Computed values

Crystal; Space group; System; Method; Remark; Result
RhF6* dissociation to RhF5* + F* on H/Rh(111) with 9.9 H atoms/nm²; -; simulation cell of 1.01 nm² in the surface plane; RPBE//rev-vdW-DF2; -; activation energy (Ea) relative to the adsorbed reactant state 0.69 eV
surface-bound CH3N(CH3)CHCH2 on aluminum-terminated NiAl(100); -; -; rev-vdW-DF2; this method missed its lab check on binding energies; "ΔG of adsorption at 200 °C and a pressure of 10 Pa, harmonic adsorbate model -0.94 eV; ΔG of adsorption at 300 °C and a pressure of 10 Pa, harmonic adsorbate model -0.63 eV; ΔG of adsorption at 400 °C and a pressure of 10 Pa, harmonic adsorbate model -0.33 eV"
the gas-phase dissociation V(O)Et3⁺ (rearranged) → VEt3 + O⁺; -; -; ωB97M-V//ωB97X-D3(BJ); not checked against measurements; dissociation energy at 0 K 13.78 eV
fluorinated monoclinic HfO2(-111), with 18.3 F per nm²; -; "reaction Hf* + 4 F* + 2 SiH4(g) → Hf vacancy + HfH2F2(g) + 2 SiH3F(g) at a top Hf atom (originally bonded to 6 F; already out on the surface, 6.3 Å from its lattice site), in a rebuilt form of the surface, 1.31 nm² cell"; rev-vdW-DF2//r2SCAN+rVV10; "r2SCAN+rVV10 missed its lab check on which materials etch; the surface has many rebuilt forms, and lower ones may exist; the surface is metastable, as it has a lower form"; net reaction energy per atom removed 4.19 eV
W; Im-3m; ordered alloy formed by replacing 1 out of every 16 W atoms with Be, charge-neutral W15Be cell with Pm-3m symmetry, uniaxial tensile loading along [100], all other stress components relaxed to zero; DFT (r2SCAN); -; "d(W–W) (most elongated W–W bond, tensile strain ε = 0%) 3.136 Å; d(W–W) (most elongated W–W bond, tensile strain ε = 1%) 3.169 Å; d(W–W) (most elongated W–W bond, tensile strain ε = 2.5%) 3.220 Å; d(W–W) (most elongated W–W bond, tensile strain ε = 5%) 3.303 Å; d(W–W) (most elongated W–W bond, tensile strain ε = 7.5%) 3.388 Å; d(W–W) (most elongated W–W bond, tensile strain ε = 10%) 3.469 Å"
vacuum-separated ZrO2 (101) slab containing 6 cation planes and constructed from the tetragonal structure (space group P42/nmc); -; 3.6 × 3.6 × 5.2 Å cell setting, bare surfaces, 1 Zr replaced by Mg in the 2nd cation layer and 1 O removed from the slab per 45 Å² cell; r2SCAN+rVV10; not checked against measurements; "mean doping-induced bond-vector change in cation layer 1 from the dopant-side face 0.52 Å; mean doping-induced bond-vector change in cation layer 2 from the dopant-side face 0.33 Å; mean doping-induced bond-vector change in cation layer 3 from the dopant-side face 0.10 Å; mean doping-induced bond-vector change in cation layer 4 from the dopant-side face 0.02 Å; mean doping-induced bond-vector change in cation layer 5 from the dopant-side face 0.01 Å; mean doping-induced bond-vector change in cation layer 6 from the dopant-side face 0.04 Å"
H3PO4 attack on a GaF2(H2O)-OGa(OH)2(H2O) cluster representing Ga2O3 with Ga–O bond rupture in aqueous medium; -; 3 addl. explicit H2O, 1 M etchant, alt. path (not lowest found), ligand association at the metal first; ωB97M-V/C-PCM//B3LYP-D4; "this method missed its lab check; the metal has fewer neighbors than in many solids, so may react far more easily than its film; the metal may hold too few waters; ωB97M-V's barriers on metals are below measured ones; forms with a further bridge, which can be much lower, were left out"; ΔG‡ at 25 °C (maximum rise in G from the reactants or any prior minimum) 51.6 kJ/mol
(CH3)2NNH2* dissociation to CH3N(CH2)NH2* + H* on Cl/Ru(0001) with 5.9 Cl atoms/nm²; -; simulation cell of 1.02 nm² in the surface plane; harmonic transition-state theory on optB88-vdW//rev-vdW-DF2; "the same calculation in rev-vdW-DF2 missed its lab check on clean surfaces' barriers; may be too fast, as any rise to the separated fragments isn't counted"; "log10(k1/s⁻¹), forward step, T = 200 °C 7.2; log10(k1/s⁻¹), forward step, T = 300 °C 8.0; log10(k1/s⁻¹), forward step, T = 400 °C 8.6"
alpha-quartz SiO2; P3221; Ga on Si's site next to S on O's site, in its lowest form at each charge; DD-r2SCAN; "depends on the cell's size; not checked against measurements"; "lowest principal value of the defect elastic dipole, q = +1, Fermi energy at the valence-band maximum (expansion positive) -17.2 eV; second-largest principal value of the elastic dipole tensor Pij at q = +1 with the Fermi level at the valence band edge (positive sign for expansion) 0.5 eV; largest principal value of the elastic dipole tensor in charge state +1 with the Fermi level at the VBM (positive for lattice expansion) 9.9 eV"
monoclinic HfO2; P21/c; interstitial Ag, charge 0, spin 1/2, about C1 symmetry, nucleus: Hf with 7 O at 2.03 to 2.30 Å, 4.36 Å from the atom with the most spin; hybrid DFT (HSE06); "hardly checked against measurements for such a metal; this charge is never the stable one; the orbital term is left out, and may be large; the isotropic part lacks core polarization"; "¹⁷⁷Hf HFC principal value Aii (lowest in magnitude) 36.6 MHz; ¹⁷⁷Hf principal hyperfine coupling constant (middle by magnitude) 37.3 MHz; hafnium-177 hyperfine interaction tensor eigenvalue farthest from zero 40.1 MHz"
transition state of the gas-phase silylation Sc(Me-amd)Cp2 + Si2H6 → Sc(SiH3)Cp2 + SiH3N(C(CH3)(NCH3))(CH3); -; "singlet path; Me-amd: N,N'-dimethylacetamidinate"; ωB97X-D3(BJ); -; "imag. freq. (abs. value) 72 cm-1; length of the additional Sc-Si bond between the two reactants 2.80 Å; Sc-Si Mayer bond order (extra bond between the reactants) 0.30; length of the additional Sc-H bond between the two reactants 2.03 Å; Sc-H Mayer bond order (extra bond between the reactants) 0.18; Hirshfeld partial charge summed over the first reactant's atoms 0.12 e"
reaction AlH2(N(CH3)2)* → AlH(N(CH3)2)* + H* on Al/Cu-terminated θ-CuAl2(101); -; -; rev-vdW-DF2; this method puts whole depositions too far uphill; reaction energy relative to isolated adsorbed species, without coadsorbate interactions 0.01 eV
alpha-Al2O3; R-3c; interstitial W, charge +2, spin 1, about S6 symmetry, nucleus: Al with 6 O at 1.78 to 2.18 Å, 2.31 Å from the atom with the most spin, mean of 2 alike; PBEsol on HSE06 geometries; the isotropic part lacks core polarization; "isotropic ²⁷Al HFCC -20.0 MHz; b(²⁷Al) = (A∥ − A_iso)/2 0.48 MHz"
ordered In0.5Al0.5P; P-4m2; interstitial Cu, μi = μi(pure element) for every species; hybrid DFT (HSE06); "a lower state may be missing; not checked against measurements"; "formation energy with the Fermi level at midgap 0.93 eV; favored charge state for the Fermi level at the gap center 1 e; ΔEf(q = +1) with the Fermi energy at the VBM -0.20 eV"
indium zinc oxide (amorphous, 1 In per 2 Zn); -; "In atom (with a share of the trapped electrons; neighbours O at 2.11, 2.16 and 2.39 Å; nearest metal In at 3.10 Å; 3.88 Å from the defect) at an O vacancy holding one H (charge -1; as H on metal; the missing O was bonded to 2 In and 2 Zn; nearest metals Zn at 1.9 Å, In at 2.1 Å, Zn at 2.4 Å, In at 2.5 Å and Zn at 2.9 Å)"; HSE06 on r2SCAN geometries; "such values missed their lab check, which had only other elements; a learned potential made the glass; it may ionize in a larger cell; metals trap two of the electrons, and in HSE06 such forms are almost never as stable as charge +1; includes a lasting rearrangement of the glass"; "QCC C_Q for In-115 339 MHz; quadrupolar asymmetry 0.65"
Al2O3 (amorphous) on Ga2O3(-201) (β phase); -; "O atom (bonded to 3 Al at 1.75 to 1.99 Å; 2.7 Å from the defect's centre; 1.3 Å into the amorphous Al2O3 from the interface) at an O vacancy with added H (charge +1; 0.9 Å into the amorphous Al2O3 from the interface) in a stack"; r2SCAN ΔSCF on HSE06 geometries; "atoms' shifts narrowly missed their lab check; one small model of the interface; the glass has partly ordered; includes this model's interface dipole"; O 1s XPS binding-energy shift relative to the mean peak position in defect-free β-Ga2O3 0.65 eV